Crystal & Space group & Theory & Remark & Result \\
\hline
gallium(III) telluride (Ga$_{2}$Te$_{3}$) & Imm2 & HSE06 + SOC & - & number density of carriers of each sign without doping at 600 K 1e+16 cm^-3; number density of carriers of each sign without doping at 900 K 4e+17 cm^-3 \\
skippenite (Bi$_{2}$Se$_{2}$Te) & - & HSE06 + SOC & - & number density of carriers of each sign without doping at 300 K 8.3e+16 cm^-3; number density of carriers of each sign without doping at 600 K 2.4e+18 cm^-3; number density of carriers of each sign without doping at 900 K 1.1e+19 cm^-3 \\
orthorhombic dicalcium germanide & - & r²SCAN + SOC & The undoped crystal's own electrons and holes change the coefficient by 10 μV/K or more up to 10¹⁸ per cm³ at 600 K and up to 10¹⁹ at 900 K, and the second set's often at heavier doping and lower temperature too. Those values, of which some even have their sign reversed, hang on the gap, and on giving electrons and holes the same relaxation time. r2SCAN usually makes a gap too narrow. HSE06 gives these bands a gap of 0.74 eV & number density of carriers of each sign without doping at 300 K 1e+14 cm^-3; number density of carriers of each sign without doping at 600 K 1.1e+17 cm^-3; number density of carriers of each sign without doping at 900 K 1.9e+18 cm^-3 \\
Ba$_{2}$Cu$_{2}$S$_{3}$ & C2/m & r²SCAN + SOC & The undoped crystal's own electrons and holes change the coefficient by 10 μV/K or more up to 10¹⁸ per cm³ at 600 K and up to 10¹⁹ at 900 K, and the second set's often at heavier doping and lower temperature too. Those values, of which some even have their sign reversed, hang on the gap, and on giving electrons and holes the same relaxation time. r2SCAN usually makes a gap too narrow. HSE06 gives these bands a gap of 1.49 eV & number density of carriers of each sign without doping at 600 K 1.3e+17 cm^-3; number density of carriers of each sign without doping at 900 K 2.3e+18 cm^-3 \\
Ag3AsS4 & Pmn21 & HSE06 + SOC & - & number density of carriers of each sign without doping at 900 K 3.4e+15 cm^-3 \\
ordered Mg$_{2}$Sn$_{0.5}$Ge$_{0.5}$ & R-3m & r²SCAN + SOC & The undoped crystal's own electrons and holes change the coefficient by 10 μV/K or more up to 10¹⁹ per cm³ at 300 K, up to 10¹⁹ at 600 K and up to 10²⁰ at 900 K, and the second set's often at heavier doping and lower temperature too. Those values, of which some even have their sign reversed, hang on the gap, and on giving electrons and holes the same relaxation time. r2SCAN usually makes a gap too narrow. HSE06 gives these bands a gap of 0.13 eV & number density of carriers of each sign without doping at 300 K 1.9e+18 cm^-3; number density of carriers of each sign without doping at 600 K 1.3e+19 cm^-3; number density of carriers of each sign without doping at 900 K 3.7e+19 cm^-3 \\
BaBi$_{2}$Sr$_{2}$ & P-3m1 & r²SCAN + SOC & The undoped crystal's own electrons and holes change the coefficient by 10 μV/K or more up to 10¹⁸ per cm³ at 900 K, and the second set's often at heavier doping and lower temperature too. Those values hang on the gap, and on giving electrons and holes the same relaxation time. r2SCAN usually makes a gap too narrow. HSE06 gives these bands a gap of 1.01 eV & number density of carriers of each sign without doping at 600 K 4.3e+15 cm^-3; number density of carriers of each sign without doping at 900 K 3.3e+17 cm^-3 \\
AgGaOS & P21/c & r²SCAN + SOC & The undoped crystal's own electrons and holes change the coefficient by 10 μV/K or more up to 10¹⁸ per cm³ at 900 K, and the second set's often at heavier doping and lower temperature too. Those values hang on the gap, and on giving electrons and holes the same relaxation time. r2SCAN usually makes a gap too narrow. HSE06 gives these bands a gap of 1.91 eV & number density of carriers of each sign without doping at 900 K 6.7e+16 cm^-3 \\